Simulation summary

When an O atom (bonded to 1 In, 2 Ga and 1 Zn; to 1 In, 1 Ga and 1 Zn without the defect; 3.38 Å from the defect) at an O vacancy (charge 0; the missing O was bonded to 1 In, 2 Ga and 1 Zn; nearest metals Zn at 1.7 Å, Ga at 1.8 Å, Ga at 1.9 Å, In at 2.5 Å and Zn at 3.7 Å) in low-density non-crystalline InGaZnO$_4$ (mass density 5.24 g/cm³) is calculated with HSE06 on r2SCAN geometries (remark: such values missed their lab check; a learned potential made the glass), the ¹⁷O quadrupole coupling constant (C_Q) is -1.76 MHz.

When an O atom (bonded to 2 In, 1 Ga and 1 Zn; 3.70 Å from the defect) at interstitial H (charge -1; as a hydroxyl; nearest metals Zn at 2.3 Å, In at 2.5 Å, Ga at 2.6 Å, In at 2.8 Å and In at 3.4 Å) in amorphous In-Ga-Zn oxide (In:Ga:Zn = 3:2:1) is calculated with HSE06 on r2SCAN geometries (remark: such values missed their lab check; a learned potential made the glass; it may ionize in a larger cell; metals trap two of the electrons, and in HSE06 such forms are almost never as stable as charge +1; the sign means little, as η is near 1), the ¹⁷O quadrupole coupling constant (C_Q) is 2.57 MHz.

When an O atom (bonded to 1 In and 2 Ga; 3.63 Å from the defect) (the higher in coupling of 2 such) at an O vacancy holding two H (charge 0; as two H on metals; the missing O was bonded to 1 Ga and 3 Zn; nearest metals Zn at 1.7 Å, Zn at 1.9 Å, Zn at 1.9 Å, Ga at 2.4 Å and In at 3.5 Å) in non-crystalline In–Ga–Zn oxide with [In]:[Ga]:[Zn] = 1:2:1 is calculated with r2SCAN (remark: such values missed their lab check; a learned potential made the glass; includes a lasting rearrangement of the glass), the ¹⁷O quadrupole coupling constant (C_Q) is 6.08 MHz and the electric field gradient asymmetry parameter is 0.46.

We ran HSE06 on r2SCAN geometries on an O atom (bonded to 3 Ga; 3.08 Å from the defect) at an O vacancy (charge +2; the missing O was bonded to 3 Ga; nearest metals Ga at 2.1 Å, Ga at 2.6 Å, Ga at 2.7 Å, Ga at 3.1 Å and Ga at 3.4 Å) in amorphous In-Ga-O with In:Ga = 1:5 (remark: such values missed their lab check; a learned potential made the glass; includes a lasting rearrangement of the glass) and found that its ¹⁷O quadrupole coupling constant (C_Q) is 3.64 MHz.